alpha-Al2O3 (R-3c, No. 167), ruthenium interstitial, charge +3, spin 1/2, about C1 symmetry, nucleus: Al with 6 O at 1.80 to 2.12 Å, 3.49 Å from the atom with the most spin by HSE06 hybrid DFT (remark: the isotropic part lacks core polarization) => smallest-magnitude principal value of the ²⁷Al hyperfine tensor 6.11 MHz, ²⁷Al principal hyperfine constant A_ii (middle in magnitude) 6.27 MHz, largest-magnitude principal value of the ²⁷Al hyperfine tensor 9.21 MHz
w-AlN, complex formed by a silicon-on-aluminum substitution and a zirconium-on-aluminum substitution, charge +1, spin 1/2, about C1 symmetry, nucleus: Al with 4 N at 1.86 to 1.95 Å, 3.27 Å from the atom with the most spin by HSE06 hybrid DFT (remark: the isotropic part lacks core polarization) => smallest-magnitude principal value of the ²⁷Al hyperfine tensor 11.0 MHz, ²⁷Al principal hyperfine constant A_ii (middle in magnitude) 11.8 MHz, largest-magnitude principal value of the ²⁷Al hyperfine tensor 15.7 MHz